Compound, Case, Functional, Remark, Hf 4f7/2 chemical shift referenced to the substrate's own Hf 4f7/2 line [eV]
"hydroxylated monoclinic HfO2(-111), with 2.3 terminal OH and 2.3 bridging OH per nm²", "surface Hf atom (bonded to 6 O, and to 2 O of the adsorbate; 1.6 Å below the adsorbate-free surface's top heavy atom) beside the adsorbed product of the step O-Hf(NEtMe)3* + O3 → O-Hf(NEtMe)2(NMeCHMe-OOOH)* (earlier: Hf(NEtMe)4 binds at O-H and loses NEtMe as HNEtMe), coverage 0.76 per nm²", PBEsol ΔSCF on r2SCAN+rVV10 geometries, "its lab check passed, but had no case like this; the product may have lower forms; less sure for a transition metal in a compound", 0.24